Computed values

According to HSE06, the point defect Si$_{\mathrm{Ge}}$ (site 3 of 5) in SnGe$_{11}$ (space group No. 157) (1 in 66) has a substitution energy of 0.04 eV.

At the PBEsol level, a (001)-oriented surface of GaP (space group No. 136) (7.7 Å film) shows an ionization potential of 5.53 eV. In the lab, GaP (F-43m) shows an ionisation energy of 6.05 eV.